- β-N4Si3, Si-vacancy pair (Si(N)–V(N)), charge +1, C1 symmetry, atom: the defect's Si, with 1 N and 3 Si as neighbours: RPBE at r²SCAN's lattice single-atom (Einstein) wavenumber (stiffest axis, with all other atoms held) 523 cm-1
- m-HfO2, N-Ta pair (N(O)–Ta(Hf)), charge 0, at a 4-fold site of O, C1 symmetry, atom: the defect's N, with 1 Ta, 3 Hf and 4 O as neighbours: HSE06 at r²SCAN's lattice single-atom (Einstein) wavenumber (stiffest axis, with all other atoms held) 716 cm-1
- α-quartz O2Si, As-O pair (As(Si)–O(i)), charge 0, C1 symmetry, atom: the defect's O, with 1 As and 3 O as neighbours: HSE06 at r²SCAN's lattice single-atom (Einstein) wavenumber (stiffest axis, with all other atoms held) 706 cm-1
- 4H-CSi, C-H pair (C(Si)–H(i)), 4H polytype, charge +1, Cs symmetry, atom: the defect's H, with 1 C as neighbours: DFT (r2SCAN) single-atom (Einstein) wavenumber (stiffest axis, with all other atoms held) 2909 cm-1, single-atom (Einstein) wavenumber (middle axis, with all other atoms held) 761 cm-1, single-atom (Einstein) wavenumber (softest axis, with all other atoms held) 753 cm-1